First-principles data

formula; symmetry; case; functional; remark; result
AgInTeSe; Cc; mobile holes (h⁺); HSE06+SOC; -; "maximum power factor per unit relaxation time (PF/τ) at 300 K 5.2 ×10¹⁰ W/(m K² s); maximum power factor per unit relaxation time (PF/τ) at 600 K 18 ×10¹⁰ W/(m K² s); maximum power factor per unit relaxation time (PF/τ) at 900 K 32 ×10¹⁰ W/(m K² s)"
Ca2Al3O5(OH)3; Cmce; -; DFT (r2SCAN); without LO-TO splitting; maximum zone-center phonon frequency (no LO-TO splitting) 3816 1/cm
Ba2MgS3; Pnma; -; r2SCAN+rVV10; -; "energy above the convex hull 0.0 meV per atom; atomisation energy per atom 4.78 eV atom⁻¹; crystal density 3.99 g/cc"
SrB2C2; I4/mcm; 300 K; DFT (r2SCAN); -; "phonon thermal conductivity in the a direction inside one 100 nm grain 28 W m⁻¹ K⁻¹; lattice thermal conductivity along the b axis within a single 100 nm grain 28 W m⁻¹ K⁻¹; intragranular κ_lat along the c axis (grain size 100 nm) 6.3 W m⁻¹ K⁻¹"